{"compound": "AuGaSe2", "space_group": "R-3m", "method": "DFT (PBEsol)", "remark": "without LO-TO splitting", "highest optical phonon frequency at Γ [1/cm]": 265}